[PBE+D3(BJ)] rhombohedral PbSiAs₂ [R3m, No. 160], nanosheet, 3-layer slab: average nearest-neighbor distance = 2.460 angstrom, thickness t measured between outermost atomic centres = 22.29 angstrom, average layer spacing d_avg = 8.699 angstrom
[r2SCAN+D3(BJ)] hexagonal WAsBr [P6₃mc, No. 186], nanosheet, 2-layer slab: average nearest-neighbor distance = 2.575 angstrom, thickness t measured between outermost atomic centres = 10.41 angstrom, average layer spacing d_avg = 6.887 angstrom
[PBEsol] RhPt [R-3m], (10-10) surface, 5.5 Å film: average nearest-neighbor distance = 2.612 angstrom, film thickness measured between the outermost atomic centers = 4.539 angstrom, minimum interatomic distance = 2.581 angstrom
[PBEsol] (100)-oriented orthorhombic Si₂CGe surface [Pmn2₁, No. 31], 10.2 Å thick: average nearest-neighbor distance = 1.991 angstrom, film thickness measured between the outermost atomic centers = 9.661 angstrom, minimum interatomic distance = 1.801 angstrom